DFT results

| Crystal | Symmetry | Case | Functional | Remark | Energy relative to the R-3m order [meV/atom] |
|---|---|---|---|---|---|
| Mg1 Pb1 S1 Se1 | R3m, No. 160 | R3m-ordered, unlike-pair fraction 25% | HSE06 hybrid DFT | - | 1.044 |
| Cd1 Pb2 Sn1 Te4 | R3m, No. 160 | R3m-ordered, unlike-pair fraction 30% | DFT (PBEsol) | - | 2.163 |
| Ag1 Al1 La4 Zn2 | C2, No. 5 | - | WC | doubtful: it includes the strain energy of another functional's geometry | 0.698 |
| Sc2AsSb | P4/mmm | P2/m order with 67% unlike pairs | MACE-MPA-0 (machine-learned potential) | - | 51.69 |
| Na2BrI | Imma | - | WC | doubtful: it includes the strain energy of another functional's geometry | 6.516 |
| Ag1 Sb1 Sn2 | R-3m, No. 166 | P2/m-ordered, unlike-pair fraction 50% | PET-MAD-S 1.6 (machine-learned potential) | - | -0.374 |
| Y2BiTe | Imma | - | TM | doubtful: it includes the strain energy of another functional's geometry | -3.068 |
| Ca1 Hf1 N2 | R-3m, No. 166 | P2/m ordered phase | RPA@r²SCAN | - | -0.184 |
| Ag1 Ti1 | Fd-3m, No. 227 | - | PBEsol+SOC | doubtful: it includes the strain energy of another functional's geometry | 123.1 |
| ordered Sn0.5Ge0.5Se | Fd-3m, No. 227 | - | OFR2 | - | 0.119 |
| La2AsSb | P4/mmm | - | DFT (PBEsol) | - | 34.34 |
| CaZrN2 | P4/mmm | P2/m order with 67% unlike pairs | N12 | doubtful: it includes the strain energy of another functional's geometry | 236.9 |
| ZrTi3S8 | C2/m | - | DFT-LDA | doubtful: it includes the strain energy of another functional's geometry | -0.295 |
| Bi1 I1 Sr2 | P4/mmm, No. 123 | P2/m-ordered, unlike-pair fraction 67% | SevenNet-0 (machine-learned potential) | - | 28.47 |
| ordered LaP0.5As0.5 | Imma, No. 74 | - | BEEF-vdW | doubtful: it includes the strain energy of another functional's geometry | 3.241 |
| Ho1 Na1 O2 | C2/m, No. 12 | P2/m-ordered, unlike-pair fraction 50% | PBEsol+U | doubtful: it includes the strain energy of another functional's geometry | -6.832 |